Simulation summary

According to B3LYP-D4/C-PCM with no outer waters, the [ScF6]³⁻ trianion in the aqueous phase (octahedral, singlet) has a harmonic wavenumber of the highest-frequency mode of 449 cm-1.
According to HSE06 on r2SCAN geometries, InAs (F-43m) with Te on 6.25% of the As sites (1.1×10²¹ cm⁻³) (periodic array of neutral dopants, at the undoped r2SCAN+rVV10 lattice, no spin-orbit coupling) (remark: this method missed its lab check; the sampled k-points may miss some valleys) has a blue shift of the absorption edge of the undoped host at the same electron concentration in jellium of 1.578 eV, an optical effective mass of the undoped host with the same number of electrons added in a jellium background of 0.248 mₑ and an unscreened free-carrier plasma energy of the undoped crystal with as many electrons and a uniform neutralising background of 2.49 eV.
At the r2SCAN+rVV10 level, a free-standing (10-10) film of 6 cation layers cut from wurtzite (P63mc) GaN (2×1 cell, with 1 H2O taken up on each face per 33 Å² cell) (remark: not checked against measurements) shows an average bond distance in metal layer 1 counting inward from the surface (mean of top and bottom) of 1.943 Å, an average bond distance in metal layer 2 counting inward from the surface (mean of top and bottom) of 1.950 Å and an average bond distance in metal layer 3 counting inward from the surface (mean of top and bottom) of 1.948 Å.
According to transition-state theory on r2SCAN+rVV10, H2 adsorbed on bare Pnma-NiSi(010) (b < a, c) (1.13 nm² cell) (remark: not checked against measurements; the slab has a lower form) has an Arrhenius activation energy of molecular desorption at 250 °C of 0.24 eV, a log10 A (s⁻¹), molecular desorption, 250 °C of 14.9, a log10(k_des/s⁻¹) for molecular desorption at 150 °C of 12.1, a log10(k_des/s⁻¹) for molecular desorption at 250 °C of 12.7 and a log10(k_des/s⁻¹) for molecular desorption at 350 °C of 13.0.